First-principles data

Crystal	System	Theory	Remark	Result
e + NbFCl₄ → F + NbCl₄+ + 2e (dissociative ionization, gas phase)	-	PBE0-D3(BJ)//ωB97X-D3(BJ)	not checked against measurements	0 K thermochemical threshold energy 12.18 eV
nitrogen substituting for oxygen in amorphous indium gallium zinc oxide (In:Ga:Zn = 4:2:3)	at an O site originally bonded to Ga at 1.89 Å, Ga at 1.92 Å, In at 2.29 Å, In at 2.30 Å	HSE06	a learned potential made the glass; not checked against measurements, and a related check on crystals missed; the RPA puts such levels lower in energy; one site in one model	E_CBM - E(+1/−1) 0.72 eV
OH on Si(100)-(2×1) with each dimer atom capped by a single F	coverage 0.85 per nm², intact	r2SCAN+rVV10	at best metastable, as a reacted form is lower in r2SCAN+rVV10; a bond of the surface opens	E_def,surf 2.88 eV; E_def(adsorbate) 0.01 eV; adsorbate-surface interaction energy E_int at the adsorbed geometry -5.96 eV; change in nonlocal dispersion energy on adsorption -0.12 eV; ΔZPE_ads 0.14 eV; ω_max of the adsorbate (harmonic) 3818 cm^-1
Cl on S's site with added H near the interface of amorphous HfO2 on monolayer MoS2	1.3 Å into the monolayer MoS2 from interface 1	r2SCAN+rVV10	one site in one model; not checked against measurements	binding energy of H relative to a free H atom (positive if bound), charge state +1 before and after binding 3.00 eV; binding energy (positive if bound) relative to a free H atom (Fermi level at the VBM of monolayer MoS2) 4.35 eV; binding energy (positive if bound) relative to a free H atom (Fermi level at mid-gap of monolayer MoS2) 3.49 eV
clean β-Si₃N₄(0001) surface	In atom (bonded to 3 N of the surface) of reacted InMe3 (split into In (on N) and 3 × CH3 (on Si)), coverage 0.67 per nm²	PBEsol ΔSCF on r2SCAN+rVV10 geometries	its lab check passed, but had no case like this; the surface is metastable, as it has a lower form; its calibration, in a metal, may not carry over; other products may be lower	In 3d5/2 binding energy (referenced to the vacuum level of the adsorbate-free surface, calibrated to one measured line) 450.93 eV
FE BaTiO₃ (tetragonal, P4mm, (001) orientation) contacted on both sides by VN(001) electrodes shorted together	17 cation planes thick, ending in BaO, rock-salt VN strained to fit the film, abrupt single-domain model	LDA on r2SCAN+rVV10 geometries	the same calculation in r2SCAN+rVV10 missed its lab check; carriers spilled into the film in r2SCAN+rVV10, so barriers and fields reflect a pinned band edge, not the interface; includes any change in the interface's bonding	Φn(P away from electrode) − Φn(P toward electrode) -0.49 eV
gas-phase reaction CH3CHO → CH3CO + H	-	a collision-limit estimate on CCSD(T)//PBE0-D3(BJ) with Lindemann falloff	not checked against measurements	log10 of the upper-bound rate coefficient in s⁻¹ (300 °C, 100 Pa N₂ buffer gas) -17.6
monoclinic-phase HfO₂(001) capacitor with TaN(001) electrodes	O atom (bonded to 2 Hf at 1.91 to 1.94 Å with an angle of 134°; 3.2 Å into the monoclinic HfO2(001) from the electrode's outer plane) in a stack	PBEsol ΔSCF on r2SCAN geometries	atoms' shifts narrowly missed their lab check; one small model of the interface; the stack has a lower, rebuilt form; the oxide's binding energies are probably too high	XPS binding energy of O 1s with respect to the Fermi level, calibrated to a single experimental line 530.95 eV